Simulation summary

orthorhombic BaFe₂S₃ [Amm2] | r2SCAN+rVV10 | shear modulus: 21 GPa | Young's modulus E: 55 GPa
orthorhombic RbLiCl₂ [Cmcm] | r²SCAN | shear modulus: 10.2 GPa | Young's modulus E: 26 GPa
TmScS2 [P-3m1] | GGA-PBE | shear modulus: 57 GPa | Young's modulus E: 144 GPa
rhombohedral NaCu₄As₂ [R3̄m] | r²SCAN | shear modulus: 22 GPa | Young's modulus E: 59 GPa